Compound	System	Method	Remark	Optical permittivity perpendicular to c	Optical permittivity along c
wurtzite AlN with Zn on 25% of the cation sites and Si on 25% of the cation sites	stress-free, one quasi-random Al24Zn12Si12N48 cell	GGA-PBEsol	the same calculation in r2SCAN+rVV10 missed its lab check	5.03	5.23
gallium- and gadolinium-codoped wurtzite AlN, with 8.33% and 8.33% of cation sites occupied, respectively	fully relaxed Al$_{40}$Ga$_{4}$Gd$_{4}$N$_{48}$ supercell, one special quasi-random structure	GGA-PBEsol	the same calculation in r2SCAN+rVV10 missed its lab check	5.06	5.21
zinc- and hafnium-codoped wurtzite Al$_{0.67}$Sc$_{0.33}$N, with 8.33% and 8.33% of cation sites occupied, respectively	fully relaxed Al$_{24}$Sc$_{16}$Hf$_{4}$Zn$_{4}$N$_{48}$ supercell, one special quasi-random structure	HSE	the same calculation in r2SCAN+rVV10 missed its lab check	5.05	5.36
wurtzite Al$_{0.83}$Sc$_{0.17}$N doped with O (12.5% of anion sites), charge-compensated by cation vacancies (4.17% of cation sites)	fully relaxed Al$_{38}$Sc$_{8}$N$_{42}$O$_{6}$ supercell, one special quasi-random structure	r²SCAN+rVV10	this method missed its lab check	4.36	4.58